Calculated properties

crystal	symmetry	case	theory	remark	result
Zr	P63/mmc	Co migration by the interstitial mechanism	optB86b-vdW on r2SCAN geometries	not checked against measurements; a lower path may be missing	formation energy of the highest transition state for Co migration, referenced to bulk Co 0.94 eV
tantalum metal	Im-3m	Ru_i diffusion	PBEsol on r2SCAN geometries	not checked against measurements; a lower path may be missing	formation energy of the highest transition state for Ru migration, referenced to bulk Ru 3.68 eV